At the DFT (PBEsol) level, TaVSe₅ (space group I4mm) shows an average volume per atom of 36 Å³ per atom. At the DFT (PBEsol) level, ordered CoGe₀.₅Si₀.₅ (space group P2₁) shows an average volume per atom of 11 Å³ per atom. According to DFT (PBE), ordered Ba₁.₅Sr₀.₅OI₂ (space group Cm) (-3.6% axial strain along [010] at fixed cross-section) (remark: doubtful) has a strain energy E_s of 8.700 meV/atom. According to DFT (PBEsol), an isolated sheet of tin diselenide (under an in-plane biaxial strain of +1.5%) has an electron affinity χ of 5.3 eV. At the DFT (PBE) level, TiNb₂CN₂ (space group I4mm) (uniaxial strain ε = -1.6% along [001]) shows a unit-cell edge length a of 3.119 angstrom, a unit-cell edge length c of 12.95 angstrom, a mass per unit volume of 7.215 g/cm^3, an average nearest-neighbor distance ⟨d_NN⟩ of 2.126 angstrom, a smallest first-neighbour distance of niobium of 2.162 angstrom and a distance from niobium to the furthest atom in its first coordination sphere of 2.236 angstrom. According to MACE-MPA-0 (machine-learned potential), PtNiSi (space group I4̄m2) has a shear modulus (VRH average) of 50.81 GPa, a modulus of elasticity (Hill average) of 138.9 GPa, a C11 of 238.5 GPa, a C12 of 140.8 GPa, a C44 of 52.19 GPa and a Poisson's ratio (Voigt–Reuss–Hill average) of 0.366. At the PBE+SOC level, an isolated sheet of MoReS₄ (under an in-plane biaxial strain of +1%) shows a density of states within about 0.2 eV of the Fermi energy of 0.586 states/eV per atom. At the MACE-MPA-0 (machine-learned potential) level, ordered Ge₀.₃₇₅Si₀.₆₂₅ (space group Cmm2) (uniaxial strain ε = +1.6% along [010]) (remark: without LO-TO splitting) shows a highest optical phonon frequency at Γ of 405 1/cm.